HfZrC2 (R-3m), (10-10) surface, 3.8 Å film by DFT (PBEsol) → ionization potential 3.6 eV
Ge2N4Si(010) surface (P2_1/m, #11), 7.6 Å thick layer by DFT (r2SCAN) → ionization potential 6.1 eV
HgO4S (Pmn2_1, #31), 2D form, number of layers: 2 by revPBE+D3(BJ) → ionization potential 7.0 eV
InB2N3 (R-3c), sheet, 3 layers by HSE06@PBE → ionization potential 6.2 eV
CIn2S(11-20) surface (R3m, #160), 3.8 Å thick layer by DFT (PBE) → ionization potential 5.2 eV
cubic OSZr(001) surface, 5.6 Å thick layer by DFT (LDA) → ionization potential 5.6 eV
PbSSeSn(11-20) surface (R3m, #160), 4.2 Å thick layer by DFT (PBEsol) → ionization potential 4.7 eV
CaCdF4(101) surface (P4/mmm, #123), 12.7 Å thick layer by revPBE+D3(BJ) → ionization potential 7.9 eV